TiGe (titanium germanide) in Pnma, no. 62; hybrid DFT (HSE06); lowest ω_opt(Γ) (< 0 if imaginary) 101.5 cm⁻¹
MnPtNi₂ intermetallic in P4/mmm, no. 123; SevenNet-0 (machine-learned potential); c44 63.18 GPa; Hill-averaged Poisson ratio 0.303; longitudinal sound velocity vl (polycrystalline) 4.102 km s⁻¹; isotropic aggregate VS 2.181 km s⁻¹; θD^el 312.6 K
phosphorus trifluoride (PF₃) in Ama2, no. 40, at p = 1 GPa; rVV10 (remark: without LO-TO splitting); highest optical phonon frequency at Γ 775 cm⁻¹
Be2Sn2PAs3 in C2, +1.5% biaxial strain in the (001) plane; PET-OMAD-S (machine-learned potential); cell volume per atom 21.7 Å3/atom
BaSb2O6 in Pbam; LAK; hole eff. mass (directional harmonic avg.) 1.504 m_0
Hf₂ZnGa intermetallic in P4/mmm, no. 123; PET-MAD-S 1.6 (machine-learned potential); lowest ω_opt(Γ) (< 0 if imaginary) 93.79 cm⁻¹
NiBiIn4 in P4/mmm; BEEF-vdW; cell volume per atom 27.3 Å3/atom
Cs₃TeO₄H in P4̄3m, no. 215; AM05; hole eff. mass (directional harmonic avg.) 0.725 m_0; arithmetic mean of the Voigt and Reuss shear moduli 8.59 GPa; VRH-averaged elastic modulus E 21.92 GPa; c11 26.10 GPa; c12 11.37 GPa